compound	space group	functional	result
rhombohedral Mg14 Sb9	R3̄m	r²SCAN+rVV10	mass density 3.34 g/cm³; signed distance to the hull of all other phases (positive above) 169 meV atom⁻¹; cohesive energy 2.51 eV/atom
tetragonal As4 Cd1 Mg1 Sn2	I4̄	DD-r²SCANH with spin-orbit coupling	calculated band gap 0.78 eV
(310)-oriented cubic Ge3 La2 Th2 surface	I2₁3	DFT-r2SCAN	surface energy γ 1.10 J/m^2
orthorhombic O4 Rh1 V1	Cmcm	DFT-r2SCAN	E_form -1.86 eV/atom